1. monoclinic Ti₃Hf₃Y₄O₁₈ [Cm]: AM05 (remark: doubtful: it includes the strain energy of another functional's geometry) formation energy from the elements -3.28 eV atom⁻¹